Computed values

Q: What does DFT (r2SCAN) give for tetragonal La₂Rh₃ZnGe₄ in #115?
A: The density of electronic states g(E) within roughly 0.4 eV on either side of the Fermi level is 0.585 states/eV per atom.

Q: What does hybrid DFT (HSE06) give for a V_Ti (q = 0) center (next to 6 Ti and 8 W) in orthorhombic TiW in #59 (32-atom host supercell)?
A: The density of electronic states g(E) within roughly 0.4 eV on either side of the Fermi level is 0.850 states/eV per atom.

Task: estimate the hybrid DFT (HSE06) result for orthorhombic Zr₃Ga₅ in #63.
Answer: density of electronic states g(E) within roughly 0.4 eV on either side of the Fermi level 0.311 states/eV per atom

Q: What does vdW-DF give for a (100)-oriented surface of orthorhombic KIO₂F₂ (potassium difluorodioxoiodate) in #29 (t_film = 8.3 Å) (remark: doubtful: it includes the strain energy of another functional's geometry)?
A: The specific surface energy is 0.42 J/m2.

Task: estimate the MACE-MPA-0 (machine-learned potential) result for monoclinic Sc₅SbSe₅ (100) in #12 (t_film = 5.8 Å).
Answer: specific surface energy 1.22 J/m2

Q: What does DFT (r2SCAN) give for rhombohedral Ag₃Cu in #166?
A: The mean atomic volume is 15.9 Å^3/atom.

Task: estimate the hybrid DFT (HSE06) result for Ta7VCr2Rh2 in Cm.
Answer: density of electronic states g(E) within roughly 0.4 eV on either side of the Fermi level 0.433 states/eV per atom and formation energy referenced to the Cmmm phases of V₄CrRh and Ta₄CrRh 29.31 meV atom⁻¹

Q: What does r2SCAN+D3(BJ) give for an As_S center (site 3 of 3) in trigonal Pt₅S₃Se₅Te₂ in #156 (1 out of 9)?
A: The substitution energy is 0.26 eV.

Task: estimate the DFT (PBEsol) result for monoclinic Fe₆CoPtNi₄ in #8.
Answer: density of electronic states g(E) within roughly 0.4 eV on either side of the Fermi level 0.994 states/eV per atom, spin polarization near EF -21.19 % and maximum atom-resolved spin moment 2.645 μB

Q: What does DFT (r2SCAN) give for Y4ScP5 in I4/m?
A: The lattice parameter a is 8.874 angstrom and the c is 5.625 angstrom.

Q: What does DFT-LDA give for a neutral N vacancy in In2Al2NP3 in P3m1 (32-atom cell) (remark: doubtful)?
A: The total magnetization of the cell is 0.117 μB and the maximum atom-resolved spin moment is 0.008 μB.

Task: estimate the DFT (PBEsol) result for tetragonal MnCu₃Al₄ (110) in #123 (t_film = 6.2 Å).
Answer: E_vac − EF 4.64 eV

Q: What does DFT-LDA give for the (0001) surface of Mg3Ni2In2 in R-3m (13.9 Å film)?
A: The E_vac − EF is 2.79 eV.

Task: estimate the DFT (PBEsol) result for monoclinic AgZnGaTe₃ in #8.
Answer: lowest Γ-point phonon frequency excluding acoustic modes (imaginary reported as negative) 32.42 1/cm

Q: What does rVV10 give for Na substituting for Ta (site 1 of 2) in 6R-TaSe2 in R3m (1 in 8) (remark: doubtful: the cells may differ in a second way, such as a distortion that only some of them made, so their differences needn't come from the stated change)?
A: The density of electronic states g(E) within roughly 0.4 eV on either side of the Fermi level is 0.543 states/eV per atom.

Q: What does DFT (r2SCAN) give for a neutral Ba-on-Mg antisite in BaMg2InGa in I4mm (25-atom cell, from the pure elements)?
A: The defect formation energy is 1.18 eV.

Task: estimate the DFT (r2SCAN) result for monoclinic HfSbTe in #12.
Answer: density of electronic states g(E) within roughly 0.4 eV on either side of the Fermi level 0.206 states/eV per atom

Q: What does B3LYP give for an Al_Ga center (site 4 of 7) in monoclinic InGa₇P₆As₂ in #8 (7.14% Al doping) (remark: doubtful: the cell isn't fully relaxed)?
A: The theoretical largest gap near EF is 1.934 eV and the theoretical energy separation between the highest filled and lowest empty states is 1.934 eV.

Task: estimate the hybrid DFT (HSE06) result for monoclinic Ti₂Mo₃Si₄ (100) in #14 (t_film = 12.3 Å) (remark: doubtful: it includes the strain energy of another functional's geometry).
Answer: specific surface energy 2.00 J/m2

Task: estimate the HSEsol result for Ag6InAl in P4/mmm.
Answer: density of electronic states g(E) within roughly 0.4 eV on either side of the Fermi level 0.270 states/eV per atom

Q: What does r2SCAN+SOC give for trigonal BaLaZn₂Si₂ in #164?
A: The density of electronic states g(E) within roughly 0.4 eV on either side of the Fermi level is 0.471 states/eV per atom.

Task: estimate the DFT (r2SCAN) result for the (110) surface of Cs4CrTe4 in I-42m (21.2 Å film).
Answer: average nearest-neighbor distance ⟨dNN⟩ 3.120 angstrom, film thickness (nucleus to nucleus) 20.81 angstrom and closest atom–atom distance 2.519 angstrom

Q: What does DFT (PBEsol) give for tetragonal La₂Ru₃RhGe₄ in #115?
A: The density of electronic states g(E) within roughly 0.4 eV on either side of the Fermi level is 0.479 states/eV per atom.

Q: What does DFT-LDA give for In2BiO2 in Fmmm?
A: The mean atomic volume is 18.4 Å^3/atom.